First-principles data

compound	symmetry	system	theory	remark	result
surface step Si3H8* + F* → SiH3SiH2SiH2* + HF* on the Si-terminated Mo3Si(110) surface carrying 14.8 preadsorbed F per nm²	-	periodic surface cell of 1.35 square nanometres	harmonic transition-state theory on r2SCAN+rVV10//rev-vdW-DF2	the same calculation in rev-vdW-DF2 missed its lab check on clean surfaces' barriers; the surface itself rearranges; the layer rearranges into a lower form than its reference; it may split as it lands; the layer has a lower arrangement that the search missed; the barrier may be too high, as the path starts above the reactants' lowest state; the layer rearranges into a higher form than its reference, and a lower one may exist; may include a further rebuilding of the surface	log10 of the forward rate constant in s⁻¹ (200 °C, per site at unit coverages) -13.4; log10 of the forward rate constant in s⁻¹ (300 °C, per site at unit coverages) -9.3; log10 of the forward rate constant in s⁻¹ (400 °C, per site at unit coverages) -6.4
an O vacancy near the interface of amorphous La2O3 on amorphous SiO2	-	1.2 Å into the amorphous SiO2 from interface 1, total charge 0, reaction: Si-Si + HF → Si-F + H-Si	HISS + transition-state theory with a kT/h prefactor	one path at one site in one model; may include a change elsewhere in the stack; not checked against measurements	log10 of the zero-point-corrected forward rate per second (at 125 °C) -6.9; log10 of the zero-point-corrected forward rate per second (at 400 °C) 1.4
B4 zinc oxide	-	platinum replacing zinc (PtZn), charge -1, spin 1/2, about Cs symmetry, nucleus: O with 4 Zn at 1.96 to 1.99 Å, 3.09 Å from the atom with the most spin	DD-PBE0 on HSE06 geometries	-	isotropic ¹⁷O hyperfine coupling a -47.5 MHz; axial ¹⁷O hyperfine coupling b (A∥ = a + 2b) -6.80 MHz; quadrupole coupling eQVzz/h of ¹⁷O 0.49 MHz; net spin on the atom (in its Voronoi cell) 0.049 electrons
second TS in the Si-O bond-breaking reaction of the SiO2 model cluster Si(OH)3-OSi(OSiH3)3 with HF2⁻(aq)	-	3 further explicit waters, etchant at 1 mol/L, associative path; at this point: H transfer	ωB97M-V/SMD//B3LYP-D4	-	Si-O Wiberg bond order (bond to the leaving group) 0.38; intrinsic atomic orbital charge on the central Si 1.91 e; intrinsic atomic orbital charge on the leaving O -0.91 e
subsurface phosphorus occupying an interstitial position in Pd(111)	-	1.7 P/nm², most stable site at a depth of 2.15–4.3 Å	r2SCAN+rVV10 on rescaled rev-vdW-DF2 geometries	the same calculation in rev-vdW-DF2 missed its lab check on pure metals	absorption energy (P taken from gaseous PH3 minus 3/2 H2, negative if exothermic) -1.35 eV; energy relative to P on the surface 0.71 eV
polar orthorhombic (Pca21) Hf0.5Zr0.5O2 with Ca on 3.12% of the cation sites, compensating vacancies on 1.56% of the O sites and uncompensated vacancies on 1.56% of the O sites	-	stress-free, one quasi-random Zr16Hf15CaO62 cell, single domain, axis 1 the long one and 3 along the polarization as counted from fluorite	r2SCAN meta-GGA	not checked against measurements	piezoelectric constant e33 -0.95 C/m²; piezoelectric constant e31 -1.21 C/m²; piezoelectric constant e32 -1.24 C/m²; piezoelectric constant e15 -0.06 C/m²; piezoelectric constant e24 0.79 C/m²
Al1 Y1	Cmcm	randomly located aluminum vacancy defects (V_Al), concentration 12% on the aluminum sublattice, 6.2 per 100 sites overall	GGA-PBEsol	even the perfect host changes shape in PBEsol, so it may not keep this structure; many defects may have changed form on relaxing; a cell changed shape, which a film might not allow; not fully relaxed	root-mean-square displacement of the atoms from their lattice sites 0.27 Å; largest principal strain against the perfect crystal at equal volume (in any cell, uncertain by up to 2 points) 8.5 %
ruthenium (Ru)	P63/mmc	ordered alloy with Se substituting for 1 of 16 Ru atoms, neutral Ru15Se cell of symmetry Pm, in tension along [0001], other stresses relaxed	r2SCAN meta-GGA	run without spin, though a magnetic state lies lower at the highest stress; the cell distorts with no load, and only one orientation of that was followed	transverse strain (along [2-1-10], at 11.2% tensile strain) -2.1 %; transverse strain (along [2-1-10], at 12.5% tensile strain) -2.3 %
gallium arsenide (GaAs)	F-43m	Se_As substitutional defect at a 30° Shockley partial with As core, Burgers vector 1/6⟨112⟩, line along ⟨110⟩, glide plane (111), core structure: glide set, with its core atoms paired along the line, one defect per 16.0 Å of line	r2SCAN meta-GGA	-	distance from Se to its nearest atom (in the bulk, charge +1) 2.56 Å; Löwdin charge of Se (in the bulk, charge +1) 0.00 e
prereaction complex for the ligand exchange ScHBr2(g) + AlH3(g) → ScH2Br(g) + AlH2Br(g)	-	singlet state	r2SCAN-D4//ωB97X-D3(BJ)	not checked against measurements	enthalpy at 298 K relative to the separated reactants -194.4 kJ/mol
reaction Sc(Me-amd)Cp2* → ScCp2* + Me-amd* on Al/Sc-terminated Al3Sc(111) precovered with 2.5 CH3CH(CH2)CH3 per nm²	-	2.03 nm² cell, Me-amd: N,N'-dimethylacetamidinate	RPBE//rev-vdW-DF2	the barrier may be far too high, as the path may not begin at the reactant's lowest pose	energy of the transition state relative to the gas-phase reactant 4.43 eV
bare m-HfO2(-111) surface	-	F atom (bonded to N; one of 3 alike) of intact adsorbed NF3, 0.76 nm⁻² coverage	PBEsol ΔSCF on r2SCAN+rVV10 geometries	its lab check passed, but had no case like this; at best metastable, as a reacted form is lower; less sure, as electrons probably drifted into a level that the hole pulls down	core-level F 1s binding energy (from the vacuum level of the adsorbate-free surface, calibrated to one measured line) 693.77 eV
Al(CH3)3 on the Al/Ru-terminated (110) surface of RuAl	-	-	rev-vdW-DF2	this method missed its lab check on binding energies	harmonic free energy of adsorption at 10 Pa (200 °C) -0.44 eV; harmonic free energy of adsorption at 10 Pa (300 °C) -0.15 eV; harmonic free energy of adsorption at 10 Pa (400 °C) 0.13 eV
an extra Ge atom in amorphous La2O3	-	charge +2, mean over cells	DD-PBE0 on r2SCAN geometries	not checked against measurements; a learned potential made the glass; a saddle is unconfirmed; a lower path may be missing; the glass settles at the lowest site, which raises the barrier	barrier to migrate 10 Å from its lowest site 6.27 eV
cleavage of the Si–O bond in Si(CH2CH2CF3)(CH3)2-OSiH3 (a model cluster for a silylated oxide or low-k dielectric) by aqueous HF2⁻	-	plus 3 explicit H2O, etchant conc. 1 M, proceeding associatively	LC-ωPBE-D3(BJ)/SMD//B3LYP-D4	this method missed its lab check	Gibbs energy of the reactant complex relative to the separated reactants (25 °C) 37.6 kJ/mol; Gibbs energy of the first transition state relative to the separated reactants (Si-F forms and 2 H transfers, 25 °C) 93.0 kJ/mol; Gibbs energy of the intermediate relative to the separated reactants (adduct, 25 °C) 87.1 kJ/mol; Gibbs energy of the second transition state relative to the separated reactants (Si-O breaks and H transfer, 25 °C) 90.2 kJ/mol; Gibbs energy of the product complex relative to the separated reactants (25 °C) 38.5 kJ/mol
interstitial oxygen close to the interface of a-Al2O3 on 1L MoS2	-	d = 2.1 Å from interface 1 (a-Al2O3 side), Al_1O_1 neighbour shell at q = +2, Al_2H_1 at q = -2	TASK	one site in one model; the defect moves or rebonds away from this site; the same calculation in HSE06 missed its lab check	effective correlation energy U (charge -1) -1.07 eV